Simulation summary

We ran r2SCAN, from the optical spectrum on Zr5Al3 [I4/mcm] and found that its plasma frequency of the conduction electrons is 2.36 eV. When ThPd4 [P4/m] is calculated with r2SCAN meta-GGA, the calculated bandgap energy is 0.00 eV. When LaFe2Al8 [Pbam] is calculated with r2SCAN meta-GGA, the total magnetic moment per atom is 0.00 μB per atom. We ran r2SCAN, from the optical spectrum on Sc3Rh2Ga9 [Immm] and found that its plasma frequency of the conduction electrons is 3.11 eV. We ran r2SCAN meta-GGA on antiperovskite La3AlN and found that its calculated bandgap energy is 0.00 eV. We ran r2SCAN meta-GGA on Ag8Al [P-31m] and found that its formation energy from the elements is -0.01 eV per atom. We ran r2SCAN meta-GGA on KAuTe [P63/mmc] and found that its daylight transmittance at a film thickness of 10 nm is 65 %, its Q_LSP (−ε′/ε″) at 633 nm is 0.00, its reflectance at 633 nm is 23 % and its difference in %R between polarizations (λ = 633 nm) is 12 points. When Sc2Zr3Ge4 [Pnma] is calculated with r2SCAN meta-GGA (remark: the magnetic order is undecided), the total magnetic moment per atom is 0.13 μB per atom. We ran r2SCAN, with independent particles on SmFeAl4 [Pmma] and found that its k (film, λ = 193 nm) is 2.41 and its Re(ñ) of the film at 193 nm is 1.13. When Ni2FeSbO6 [R3] is calculated with HSE06 hybrid DFT, the max. atomic moment is 4.01 Bohr magnetons, the magnetization is 0.00 T and the energetic preference for ferromagnetism over the lowest-lying alternative ordering is -25 meV per magnetic atom. We ran r2SCAN meta-GGA on the (100) face of sulvanite-type Cu3TaTe4 (remark: may be polar) and found that its surface energy per unit area is 0.53 J/m^2. When Sc5Co2 [C2/c] is calculated with r2SCAN with the coupling to phonons, the r2SCAN electronic specific heat coefficient γ, including any spin-orbit correction is 33.94 mJ/(mol K²).